{"compound": "Zn3Ag2Ca", "space_group": "P6/mmm, #191", "method": "DFT (r2SCAN)", "imaginary part of the dielectric constant due to interband transitions at 3 eV": 7.0, "imaginary part of the dielectric constant due to interband transitions at 5 eV": 5.7}
{"compound": "In2MgTe4", "space_group": "I-4, #82", "method": "hybrid DFT (HSE06)", "computed minimum direct band gap [eV]": 2.03, "computed Eg (with SOC) [eV]": 1.72, "computed spin-orbit-corrected direct band-gap energy [eV]": 1.72}